DFT results

PBEsol predicts that cubic LaAlO3 (Pm-3m) (-3% uniaxial strain along [111]) (remark: without LO-TO splitting) has an ω_max(Γ) of 711 1/cm.

PBEsol gives CsCl-type IrGa (Pm-3m) (remark: without LO-TO splitting) an ω_max(Γ) of 183 1/cm.